r2SCAN+rVV10 with HSE06 band edges run on R-3c AlF3(10-14) on Fd-3m Ge(110) finished: ΔE_v (film relative to the substrate) = -7.62 eV, ΔE_c (film relative to the substrate) = 2.45 eV
r²SCAN run on CdS (000-1) contacted by Eu finished: areal energy density of the interface = -5.72 J/m2
HSE06 + spin-orbit coupling run on AlSb/GaSb heterostructure, pseudomorphic on GaSb(110) finished: ΔE_c (second layer relative to the first layer) = -0.417 eV, ΔE_v (first layer relative to the second layer) = -0.422 eV, calculated energy gap of the first layer = 1.43 eV, calculated energy gap of the second layer = 0.593 eV [experiment: the interface of GaSb with AlSb: conduction band offset 0.51 eV (in size, (100) face, AlSb on GaSb(100), photoemission), valence band offset 0.4 eV (GaSb's edge is the higher, 300 K)]
r2SCAN+rVV10 with HSE06 band edges run on PrN (100)/CuAlS2 (101) heterojunction (remark: 4f levels left out) finished: ΔE_v (film relative to the substrate) = 1.80 eV, ΔE_c (film relative to the substrate) = -0.917 eV